Simulation summary

## ordered Sb₂S₁.₅Se₀.₅Te, isolated sheet, -1.2% uniaxial strain in its plane, at right angles to a shortest lattice vector
PBE+D3(BJ) results
remark: doubtful
electron affinity: 4.4 eV

## ordered Ge₀.₅Sn₀.₅I₂, isolated sheet, -0.75% biaxial strain in its plane
PBEsol+D3 results
electron affinity: 3.8 eV

## Tl2Ga2SeSTe2, sheet
PBEsol+D3(BJ) results
remark: doubtful
electron affinity: 4.1 eV

## GeBi₂SeTe₃, isolated sheet
DFT (PBE) results
remark: doubtful
electron affinity: 5.2 eV

## zinc indium oxide (Zn₂In₂O₅), isolated sheet
RPBE results
electron affinity: 6.3 eV

## BiSbTe₃, isolated sheet
WC results
remark: doubtful
electron affinity: 4.3 eV

## molybdenum disulphide, isolated sheet
DFT (PBEsol) results
electron affinity: 4.1 eV

## lead(II) sulfate, isolated sheet, on the lattice of SnSO4
PW91 results
electron affinity: 3.5 eV